Simulation summary

## InGaZnO₄ in the amorphous phase, In atom (bonded to 5 O; 3.49 Å from the defect) at an O vacancy holding two H (charge +2; as one H on metal and a hydroxyl; the missing O was bonded to 3 In; nearest metals In at 2.0 Å, In at 2.1 Å, In at 2.3 Å, Zn at 3.1 Å and In at 3.2 Å)
r2SCAN results
remark: not checked against measurements; a learned potential made the glass; without the cell's charged background, about 0.2 eV higher per unit of positive charge; with the core hole its sign may differ
initial-state chemical shift of the In 1s binding energy from its mean in the defect-free film: 0.24 eV
initial-state In 1s core-level shift (CLS) from the same atom's binding energy in the pristine structure: -0.02 eV